Relaxed structures from a DFT study of the aqueous equilibrium [Au(C3H3O4)(OH)]⁻ ⇌ [Au(C3H2O4)(OH)]²⁻ + H⁺; ligand, in any protonation state: malonate

They can include metastable forms and fragments. Learned potentials proposed many of the starting structures.

A dissolved species (1 Au, 3 C, 3 H and 5 O atoms, charge -2, singlet), relaxed in B3LYP-D4 in a continuum of water:
12
pbc="F F F"
Au 0.177 2.004 1.787
O -0.385 0.788 0.233
C 0.466 0.048 -0.406
O 1.685 0.016 -0.174
C -0.143 -0.829 -1.481
C -0.558 -2.226 -0.964
O -0.995 -3.028 -1.834
O -0.443 -2.473 0.266
H -1.039 -0.353 -1.905
H 0.584 -0.972 -2.294
O 0.685 3.192 3.329
H -0.033 3.833 3.442

A dissolved species (1 Au, 3 C, 3 H and 5 O atoms, charge -2, singlet), relaxed in B3LYP-D4 in a continuum of water:
12
pbc="F F F"
Au 0.692 1.616 1.106
O 0.766 1.368 -0.928
C 0.162 0.453 -1.624
O 0.329 0.375 -2.852
C -0.753 -0.517 -0.9
C 0.008 -1.547 -0.038
O 1.183 -1.848 -0.384
O -0.619 -2.051 0.933
H -1.46 0.037 -0.265
H -1.334 -1.085 -1.643
O 0.71 1.986 3.081
H 0.315 1.213 3.512

A dissolved species (1 Au, 3 C, 3 H and 5 O atoms, charge -2, singlet), relaxed in B3LYP-D4 in a continuum of water:
12
pbc="F F F"
Au 1.575 -0.8 -0.978
O 1.146 1.158 -0.544
C 0.209 1.601 0.238
O 0.035 2.821 0.391
C -0.673 0.595 0.954
C -1.706 -0.081 0.026
O -2.014 0.509 -1.045
O -2.2 -1.168 0.43
H -1.239 1.111 1.744
H -0.055 -0.18 1.429
O 2.018 -2.689 -1.498
H 2.903 -2.877 -1.148

A dissolved species with 12 outer waters (1 Au, 3 C, 27 H and 17 O atoms, charge -2, singlet), relaxed in B3LYP-D4 in a continuum of water:
48
pbc="F F F"
Au -0.445 3.069 -0.201
O -0.326 1.456 -1.46
C 0.784 1.051 -1.984
O 1.85 1.689 -1.955
C 0.69 -0.309 -2.647
C 0.646 -1.46 -1.63
O 0.015 -2.497 -1.964
O 1.275 -1.325 -0.54
H -0.207 -0.356 -3.277
H 1.573 -0.473 -3.281
O -0.597 4.532 1.188
H -1.189 5.227 0.863
O 3.022 2.816 0.35
H 2.642 3.655 0.702
H 2.552 2.633 -0.49
O -1.483 3.047 3.267
H -1.212 3.644 2.515
H -2.448 3.123 3.31
O 1.992 5.132 1.5
H 2.202 5.926 0.986
H 1.008 5 1.385
O 3.876 -0.241 -1.327
H 3.152 -0.779 -0.954
H 3.385 0.533 -1.665
O -3.436 -2.362 -0.417
H -3.005 -1.503 -0.186
H -2.738 -3.025 -0.217
O 1.831 0.561 1.456
H 1.679 0.013 0.658
H 2.247 1.39 1.126
O -2.521 -2.249 -3.102
H -1.576 -2.313 -2.842
H -2.981 -2.282 -2.234
O -2.185 0.009 0.133
H -1.591 0.364 -0.556
H -1.687 0.153 0.975
O -1.169 -3.973 0.015
H -0.811 -3.495 0.799
H -0.695 -3.53 -0.733
O -0.726 0.486 2.434
H 0.199 0.623 2.11
H -1.019 1.372 2.753
O 0.153 -2.327 1.795
H -0.323 -1.553 2.143
H 0.596 -1.993 0.979
O -0.646 -6.666 0.119
H -1.509 -7.096 0.026
H -0.844 -5.698 0.08
